We ran r2SCAN meta-GGA on ordered In0.25Ga0.75As0.5Sb0.5 (space group No. 160) (remark: doubtful: it includes the strain energy of another functional's geometry) and found that its formation energy is -0.3 eV/atom.

We ran PET-OMat-S (machine-learned potential) on PdCoFe2 (space group No. 123) and found that its formation energy is 0.0 eV/atom.